Computed values

DFT-HSE06 run on HfZrO4 (space group P21), Pt on Zr's site, an ordered alloy finished: nearest-neighbour Pt–O distance, charge state +3 = 1.90 angstrom, Pt dopant offset from the lattice site at q = +3 = 0.33 angstrom, nearest-neighbour Pt–O distance, charge state +1 = 1.91 angstrom, Pt dopant offset from the lattice site at q = +1 = 0.36 angstrom, nearest-neighbour Pt–O distance, charge state 0 = 1.99 angstrom, Pt dopant offset from the lattice site at q = 0 = 0.36 angstrom
DD-RSH-CAM run on cubic Sc2O3, Pt-for-Sc substitution, Wyckoff position 24d, coordinated by 6 O at an average distance of 2.12 Å finished: nearest-neighbour Pt–O distance, charge state 0 = 2.00 angstrom, Pt dopant offset from the lattice site at q = 0 = 0.11 angstrom, nearest-neighbour Pt–O distance, charge state -1 = 1.99 angstrom, Pt dopant offset from the lattice site at q = -1 = 0.25 angstrom, nearest-neighbour Pt–O distance, charge state -3 = 1.99 angstrom, Pt dopant offset from the lattice site at q = -3 = 1.19 angstrom
DD-RSH-CAM run on rutile GeO2, Pt-for-Ge substitution finished: nearest-neighbour Pt–O distance, charge state +1 = 1.90 angstrom, Pt dopant offset from the lattice site at q = +1 = 0.01 angstrom, nearest-neighbour Pt–O distance, charge state 0 = 1.96 angstrom, Pt dopant offset from the lattice site at q = 0 = 0.01 angstrom